Computed values

Q: What does DD-PBE0 on HSE06 geometries give for Ti substituting for Hf (Ti_Hf) in HZO (HfZrO4) in Pc (polar orthorhombic phase, Hf and Zr in alternate (001) planes, charge -2, spin 1, about C1 symmetry, nucleus: Zr with 7 O at 2.05 to 2.34 Å, 3.38 Å from the atom with the most spin) (remark: not checked against measurements)?
A: The ⁹¹Zr quadrupole coupling constant C_Q is 18.9 MHz.

Task: estimate the PBEsol on HSE06 geometries result for interstitial H (H_i) in monoclinic zirconia in P2_1/c (charge 0, spin 1/2, about C1 symmetry, nucleus: Zr with 7 O at 2.08 to 2.26 Å, 3.24 Å from the atom with the most spin) (remark: not checked against measurements; this charge is never the stable one).
Answer: ⁹¹Zr quadrupole coupling constant C_Q -14.5 MHz

Q: What does PBEsol on HSE06 geometries give for interstitial Zr (Zr_i) in diamond cubic silicon in Fd-3m (charge 0, spin 1, about C3v symmetry, nucleus: Zr with 10 Si at 2.48 to 2.83 Å, part of the defect and with the most spin) (remark: not checked against measurements; the ground state is unsure; not fully relaxed)?
A: The ⁹¹Zr quadrupole coupling constant C_Q is 8.10 MHz.

Task: estimate the HSE06 hybrid DFT result for a missing Si atom (v_Si) in zircon (ZrSiO4) (charge -1, spin 1/2, about C1 symmetry, nucleus: Zr with 8 O at 1.95 to 2.37 Å, 4.3 Å from the atom with the most spin) (remark: the state is in doubt).
Answer: ⁹¹Zr quadrupole coupling constant C_Q -44.3 MHz, asymmetry parameter of the electric-field-gradient (EFG) tensor 0.55, site spin magnetisation (Voronoi-cell integration) 0.002 electrons, s-projected spin magnetization within the atom's PAW sphere 0.001 electrons and d contribution to the site's PAW-sphere spin magnetisation 0.002 electrons